Crystal; Case; Theory; Remark; Arrhenius activation energy of the reaction from the adsorbed state (250 °C) [eV]; Log10 of the rate constant of the reaction from the adsorbed state in s⁻¹ (250 °C); Log10 of the reverse rate constant in s⁻¹ (250 °C); Log10 of the reaction probability per collision (250 °C)
amorphous HfO2 with 6.7 OH per nm²; "reaction O-H* + Hf(MeCp)2Me2 → O-Hf(MeCp)2Me* + CH4 (Hf(MeCp)2Me2 = dimethylbis(methylcyclopentadienyl)hafnium) at a full inhibitor layer of acetylacetone (enol) (bound by Hacac + OH* → C5H7O2* + H2O; 3.3 per nm²), less one molecule per cell,, 1.19 nm² cell, gas at 10 Pa"; transition-state theory on rev-vdW-DF2//r2SCAN+rVV10; "not checked against measurements; a surface atom is drawn up, over an unknown barrier; an unconfirmed saddle; one patch of a glass that a learned potential made; with estimated vibrations"; 1.71; -5.2; -10.3; -18.5